DFT results

When the WZrC2(11-20) surface (P-6m2) (t_film = 9.1 Å) is calculated with PBEsol, the surface energy is 2.73 J/m².